{"formula": "Ag3 Cu5 Fr6 Rb2", "sg": "Fmmm", "xc": "HSE06", "formation energy [eV per atom]": 0.35}
{"formula": "Ge1 Hf6 Sn2", "case": "(10-10)-oriented slab, approximately 13 Å thick, indexed in the ordered unit cell, with Zn on the outermost Sn sites", "xc": "r²SCAN", "work function [eV]": 3.79}
{"formula": "Fe1 Ge1 Mn2", "sg": "F-43m", "xc": "WC", "remark": "doubtful", "density of states within about 0.2 eV of the Fermi level [states/eV per atom]": 0.394, "mean Fermi velocity [10⁵ m/s]": 1.969, "spin polarisation near the Fermi level [%]": 74.65, "largest spin moment on one atom [μB]": 2.401}
{"formula": "Sc2Rh6B", "sg": "Fm-3m", "case": "neutral B vacancy, 36-atom cell", "xc": "GGA-PBEsol", "density of states within about 0.4 eV of the Fermi level [states/eV per atom]": 0.796}
{"formula": "gallium(III) sulfide", "sg": "Cmc21", "xc": "rVV10", "hole mass (harmonic mean over directions) [m_e]": 0.763}
{"formula": "HfTiNbN3", "sg": "P3m1", "xc": "MACE-MPA-0 (machine-learned potential)", "volume [Å³ per atom]": 10.8}
{"formula": "Al2 As3 In1", "sg": "Cmc21", "xc": "PET-OMat-S (machine-learned potential)", "shear modulus (Hill average) [GPa]": 33.35, "Young's modulus (Hill average) [GPa]": 84.43, "energy of mixing from InAs and AlAs in the P63mc structure [meV/atom]": 1.971, "Poisson's ratio (Hill average)": 0.266, "Vickers hardness (empirical estimate) [GPa]": 5.035, "longitudinal speed of sound in a polycrystal [km/s]": 4.931}
{"formula": "Hf2 S5 Se3 Ta2", "sg": "P3m1", "case": "neutral selenium vacancy (V_{Se}) (site 1 of 3), supercell of 36 atoms", "xc": "r²SCAN+D3(BJ)", "remark": "doubtful: the cell's symmetry or starting geometry may have kept it from a lower structure", "mean outward shift of the defect site's first shell of neighbours [Å]": 0.242, "largest shift of a host atom [Å]": 0.266}
{"formula": "Pd2AuCuSn4", "sg": "P-3m1", "xc": "HSE06", "remark": "doubtful: it includes the strain energy of another functional's geometry", "formation energy [eV per atom]": -0.37}
{"formula": "LiSr4TaNb2O12", "sg": "I4/mmm", "xc": "GGA-PBEsol", "mean electron effective mass [electron masses]": 0.75}
{"formula": "B1 Mg2 Ni3", "sg": "R-3m", "case": "neutral boron-on-nickel antisite defect (B_{Ni}), supercell of 24 atoms", "xc": "HISS", "density of states within about 0.4 eV of the Fermi level [states/eV per atom]": 0.246}
{"formula": "Hf1 Mo1 Se8 Sn2", "sg": "C2/m", "case": "two-dimensional structure, 1L", "xc": "GGA-PBEsol", "remark": "not the ground state", "net magnetic moment [μB per atom]": 0.00}